Calculated properties

Compound; Theory; Ir height above the topmost atoms of the clean surface [Å]; Δr(Ir) relative to the lattice site [Å]; Ir–Al nearest-neighbour distance [Å]; Ir–Ta nearest-neighbour distance [Å]; Ir Bader charge [e]; Maximum relaxation distance of any host atom [Å]
iridium incorporated at one Al lattice site 5.3 Å beneath the Al3Ta(110) surface (Al-terminated); rev-vdW-DF2; -5.37; 0.03; 2.63; 2.89; -3.07; 0.14